formula	space group	theory	bulk modulus [GPa]
monoclinic Y3Sc2GaSe6	Cm, #8	DFT-r2SCAN	67